Calculated properties

* TaN (P-6m2), Re on Ta's site, rich limits set by the pure elements or spontaneous vacancies, ignoring other compounds: PBEsol on r²SCAN geometries (remark: not checked against measurements) solution energy (Ta-rich, Re from bulk Re) 3.18 eV, solution energy (N-rich, Re from bulk Re) 0.51 eV
* Mg_6 cluster on Ru(0001) with a 1/4 ML (2×2) O overlayer in hcp hollow sites, minimum-energy configuration found, non-reacted with the surface: r²SCAN+rVV10 (remark: this method missed its lab check; a larger cell may hold a lower, longer shape; rests on an intact structure that is metastable against reacting with the surface; the slab's magnetism may be an artefact) binding energy per atom against isolated adatoms (positive if bound) -0.05 eV, energy to detach one atom as an isolated adatom 0.01 eV, energy per atom relative to the bulk metal -0.65 eV, binding energy per atom against free atoms (positive if bound) 2.47 eV, energy to split into adsorbed clusters of 4 and 2 atoms -0.33 eV, energy to split into adsorbed clusters of 3 and 3 atoms -0.22 eV
* hafnium zirconate (HfZrO4) (Pc), Ta–Mg defect pair (Ta_Hf–Mg_Hf), polar orthorhombic phase, Hf and Zr in alternate (001) planes, charge 0, spin 1/2, about C1 symmetry, nucleus: O with 2 Hf at 2.02 to 2.21 Å and 1 Zr at 2.17 Å, 2.62 Å from the atom with the most spin: r²SCAN on HSE06 geometries quadrupole coupling eQVzz/h of ¹⁷O 1.79 MHz, net spin on the atom (in its Voronoi cell) 0.082 electrons
* hydroxylated α-Al2O3(0001) slab bearing 15.3 bridging OH per square nanometer of surface, band of the antisymmetric C-H stretch of CH3 bonded to Si (4 modes per cell) at the reacting site before the step O-H* + O-SiMe2(NMe2)* → (O)2SiMe2* + HNMe2 (earlier: SiMe2(NMe2)2 binds at O-H and loses NMe2 as HNMe2), in-plane cell area of 1.4 nm²: rev-vdW-DF2 mean length of the stretching bonds 1.103 Å
* the transition state of the gas-phase silylation Rh(EtCp)(cod) + SiH4 → Rh(SiH3)(cod) + EtCpH, singlet path, step 2 of 2; EtCpH: 1-ethylcyclopentadiene, cod: 1,5-cyclooctadiene: ωB97X-D3(BJ) Rh-C distance (bond that the reaction breaks) 2.26 Å, Rh-C Mayer bond order (bond that the reaction breaks) 0.96, H-Si distance (bond that the reaction breaks) 2.57 Å, H-Si Mayer bond order (bond that the reaction breaks) 0.04, Rh-Si distance (bond that the reaction forms) 2.27 Å, Rh-Si Mayer bond order (bond that the reaction forms) 0.99
* SMoSe/SeMoS bilayer of Janus MoSSe in the AbA BcB configuration, under +4% biaxial strain, stacking listed bottom to top, anions in uppercase: optB86b-vdW (remark: not checked against measurements) valence band maximum relative to the vacuum above -5.817 eV, conduction band minimum relative to the vacuum above -5.153 eV
* wurtzite gallium mononitride (P63mc), Be–Cd defect pair (Be_i–Cd_Ga), charge +1, atom: N with 1 Be at 1.60 Å, 3 Ga at 1.98 Å and 1 Cd at 2.30 Å, 1.6 Å from the defect: r2SCAN Bader charge of N (ground state) -1.84 e, change in the Bader charge of N (from the perfect crystal) -0.23 e
* sphalerite (zinc monosulfide), substitutional Ge impurity at the S site: HSE06 zero phonon line (hole capture at charge -1) 2.02 eV, relaxation energy (hole capture at charge -1) 0.48 eV, mean phonon energy (hole capture at charge -1) 25 meV, lower bound on the Huang Rhys factor (hole capture at charge -1) 19.3, classical barrier to nonradiative capture (hole capture at charge -1) 1.24 eV, emission peak if radiative (hole capture at charge -1) 1.54 eV
* beta-Si3N4 (P63/m), Ge on Si's site next to Hf on Si's site, charge -1, spin 1/2, about C1 symmetry, nucleus: Si with 4 N at 1.65 to 1.74 Å, 3.09 Å from the atom with the most spin: HSE06 (remark: this charge is never the stable one) net spin on the atom (in its Voronoi cell) 0.014 electrons, net s spin on the atom (in its PAW sphere) 0.006 electrons, net p spin on the atom (in its PAW sphere) 0.008 electrons, net d spin on the atom (in its PAW sphere) 0.001 electrons
* (01-12) surface of α-AlF3 at its hexacoordinate site, reaction Al(SCH3)* + F* + CH3SH(g) → Al(SCH3)2* + HF(g) at a top Al atom (originally bonded to 6 F), surface area of 1.92 nm² per cell: RPBE//r²SCAN+rVV10 (remark: not checked against measurements) reaction energy of the ligand's uptake 1.19 eV
* N on O's site near the interface of amorphous HfO2 on amorphous InGaZn4O7, 6.5 Å into the amorphous InGaZn4O7 from interface 2, at a site bonded to 1 Ga + 1 In + 2 Zn: TASK (remark: one site in one model; a metastable level in HSE06; the glass itself may hold the carrier; includes a wider rearrangement of the stack; not converged with the cell's size; the same calculation in HSE06 missed its lab check) transition level above valence band of amorphous InGaZn4O7 (+2/+1) 1.27 eV
* second transition state in the aqueous cleavage of the Si-O bond of Si-OH at a corner of the cube Si8O12, whose other corners bear H (a cluster model of SiO2) by water, 3 further explicit waters, in pure water, associative path; at this point: 2 H transfers: B3LYP-D4/C-PCM Si-O distance (bond to the leaving group) 1.694 Å, magnitude of the imaginary frequency 667 cm-1
* clean Rh(111), band of the skeletal bend at CH bonded to two C and Rh (the 2nd highest in wavenumber of 3 such; 2 modes per cell) at the reacting site before the step C5H5* + H* → CpH (earlier: CpH dissociates at a bond to H), in-plane cell area of 1.0 nm²: rev-vdW-DF2 (remark: not checked against measurements) infrared intensity (per cell, field normal to the surface) 0.0 km/mol
* zirconium(IV) silicate (ZrSiO4) (I41/amd), H–La defect pair (H_i–La_Zr), charge +2, spin 1, about C1 symmetry, nucleus: Si with 4 O at 1.60 to 1.64 Å, 1.64 Å from the atom with the most spin: HSE06 (remark: the defect's images may have set the spin's place; the isotropic part lacks core polarization) principal ²⁹Si hyperfine value (smallest in size) 13.9 MHz, principal ²⁹Si hyperfine value (middle in size) 14.8 MHz, principal ²⁹Si hyperfine value (largest in size) 15.0 MHz
* amorphous Ga-Zn-O with Ga:Zn = 1:5, Zn atom (bonded to 3 O and 1 H; to 4 O without the defect; 1.90 Å from the defect) at an O vacancy holding one H (charge -1; as H on metal; the missing O was bonded to 2 Ga and 1 Zn; nearest metals Ga at 1.6 Å, Zn at 2.0 Å, Ga at 2.9 Å, Zn at 3.0 Å and Zn at 3.3 Å): HSE06 on r²SCAN geometries (remark: such values missed their lab check; a learned potential made the glass; metals trap two of the electrons, and in HSE06 such forms are almost never as stable as charge +1) quadrupole coupling C_Q of ⁶⁷Zn 28.4 MHz
* normal spinel magnesium aluminium oxide, interstitial Co atom: HSE06 distance from the Co atom to its nearest neighbour, O (charge +3) 1.89 Å, distance from the Co atom to its nearest neighbour, O (charge +2) 1.89 Å, distance from the Co atom to its nearest neighbour, O (charge +1) 1.97 Å, distance from the Co atom to its nearest neighbour, O (charge 0) 1.85 Å, distance from the Co atom to its nearest neighbour, O (charge -1) 1.89 Å